{"formula": "gas-phase ligand exchange Ru(Me-amd)2(CO)2 + AlH3 → RuH(Me-amd)(CO)2 + AlH2(Me-amd)", "case": "Me-amd: N,N'-dimethylacetamidinate", "xc": "ωB97X-V", "length of the new ruthenium–hydrogen bond in the first reaction product [Å]": 1.54, "Mayer bond order of the first product's new ruthenium–hydrogen bond": 0.95, "Hirshfeld atomic charge of ruthenium in product 1 [e]": 0.34}